First-principles data

According to r²SCAN, intermetallic Ag<sub>7</sub>Cu [P4/mmm] (-1% equibiaxial strain in (110)) has a (110) out-of-plane strain of 1.296 %. According to LDA, the scandium cobalt tin germanide Sc<sub>2</sub>CoSnGe [C2/m] has an electronic DOS in a window of about ±0.2 eV centered on the Fermi energy of 0.632 states/eV per atom.